DFT results

With r2SCAN meta-GGA, we obtain for La2Pd4Zn3Al in P-4m2, tetragonal an incompressibility of 100 GPa. With r²SCAN+rVV10, we obtain for Ba3SiF in C2/m, monoclinic an incompressibility of 18 GPa. With r2SCAN meta-GGA, we obtain for MgHfO3 in Pnma, orthorhombic an incompressibility of 180 GPa. Calculations on NbNi8 in I4/mmm, tetragonal with r2SCAN meta-GGA yield an incompressibility of 223 GPa.